GGA-PBEsol predicts that Ca2TaO3 (space group C2/m, monoclinic) (remark: doubtful: a missing or small moment may come from starting with too little spin, or none) has a calculated band gap of 0.00 eV.
HSE12s+SOC predicts that Ta4WMoAg2 (space group Amm2) (on the lattice of Ta4WMoRu2) has a calculated band gap of 0.00 eV.